Calculated properties

* S3SeSnTi (Pm, No. 6): r²SCAN+D3(BJ) (remark: without LO-TO splitting) top zone-centre optical mode 347 cm⁻¹
* Ba2PdSr3 (Immm, No. 71), -2.4% biaxial strain in the (001) plane: HSE06 (remark: without LO-TO splitting) top zone-centre optical mode 144 cm⁻¹
* Zr2Co (I4/mmm): EAM (force field) (remark: without LO-TO splitting) top zone-centre optical mode 210 cm⁻¹
* AuTa (P4/nmm, No. 129): PBEsol (remark: without LO-TO splitting) top zone-centre optical mode 148 cm⁻¹